Q: What does r2SCAN give for Zr₃AlN (space group Cmcm)?
A: The ρ_ph(300 K) along the best-conducting direction (r2SCAN) is 15.87 μΩ·cm, the resistivity anisotropy ρ_max/ρ_min (r2SCAN) is 7.54, the ρ_ph(77 K) from Ziman's formula with r2SCAN is 3.80 μΩ·cm, the temperature coefficient of the phonon-limited resistivity at 300 K in r2SCAN is 0.389 % per K, the τ_Drude (300 K, r2SCAN) is 11.1 fs and the r2SCAN plasma frequency is 3.73 eV.

Q: What does r2SCAN give for Y4P3Se (space group I4/mmm)?
A: The ρ_ph(300 K) along the best-conducting direction (r2SCAN) is 15.74 μΩ·cm, the resistivity anisotropy ρ_max/ρ_min (r2SCAN) is 1.11, the ρ_ph(77 K) from Ziman's formula with r2SCAN is 1.87 μΩ·cm, the temperature coefficient of the phonon-limited resistivity at 300 K in r2SCAN is 0.384 % per K, the τ_Drude (300 K, r2SCAN) is 19.7 fs and the r2SCAN plasma frequency is 3.90 eV.

Task: estimate the r2SCAN result for ScZnGe (space group P6₃/mmc).
Answer: ρ_ph(300 K) along the best-conducting direction (r2SCAN) 25.92 μΩ·cm

Task: estimate the r2SCAN result for Sc2Cd3In3 (space group Pmmm).
Answer: ρ_ph(300 K) along the best-conducting direction (r2SCAN) 13.30 μΩ·cm

Q: What does r2SCAN give for MgNi3Si2 (space group P63/mmc)?
A: The ρ_ph(300 K) along the best-conducting direction (r2SCAN) is 8.43 μΩ·cm.

Task: estimate the r2SCAN result for Hf₃GaC₂ (space group P6₃/mmc).
Answer: ρ_ph(300 K) along the best-conducting direction (r2SCAN) 15.47 μΩ·cm

Task: estimate the r2SCAN result for LaTc2Si2 (space group Imma).
Answer: ρ_ph(300 K) along the best-conducting direction (r2SCAN) 32.81 μΩ·cm

Q: What does r2SCAN give for Ho₂Ir₂Si (space group C2/c)?
A: The ρ_ph(300 K) along the best-conducting direction (r2SCAN) is 62.81 μΩ·cm.

Task: estimate the r2SCAN result for cubic perovskite BaNbO₃.
Answer: ρ_ph(300 K) along the best-conducting direction (r2SCAN) 9.94 μΩ·cm, resistivity anisotropy ρ_max/ρ_min (r2SCAN) 1.00, ρ_ph(77 K) from Ziman's formula with r2SCAN 0.51 μΩ·cm, temperature coefficient of the phonon-limited resistivity at 300 K in r2SCAN 0.504 % per K, τ_Drude (300 K, r2SCAN) 22.6 fs and r2SCAN plasma frequency 4.67 eV

Task: estimate the r2SCAN result for NiIrSi (space group F-43m).
Answer: ρ_ph(300 K) along the best-conducting direction (r2SCAN) 4.31 μΩ·cm

Task: estimate the r2SCAN result for Zr₄GaC₂ (space group Cmcm).
Answer: ρ_ph(300 K) along the best-conducting direction (r2SCAN) 24.32 μΩ·cm

Q: What does r2SCAN give for Ti₂V₂C₃ (space group C2/m)?
A: The ρ_ph(300 K) along the best-conducting direction (r2SCAN) is 13.84 μΩ·cm.